Calculated properties

HSE06 gives a Si atom (bonded to 4 O at 1.60 to 1.64 Å; 4.8 Å from the defect's centre; 4.0 Å into the amorphous SiO2 from the other interface) at interstitial C (charge 0; 5.7 Å into the amorphous SiO2 from the interface) in a stack of SiO2 on (1-100)-oriented SiC (4H polytype) (remark: one small model of the interface) a q_IAO(Si) in the ground state of 1.85 e.
HSE06 predicts that a Si atom (bonded to 3 O at 1.63 Å and 1 Si at 2.39 Å; 1.4 Å from the defect's centre; 3.3 Å into the amorphous SiO2 from the interface) at an O vacancy (charge 0; 3.0 Å into the amorphous SiO2 from the interface) in a stack of o-phase Hf0.5Zr0.5O2(100) on an amorphous SiO2 layer (remark: one small model of the interface; the alloy is an ordered stand-in) has a q_IAO(Si) in the ground state of 1.34 e.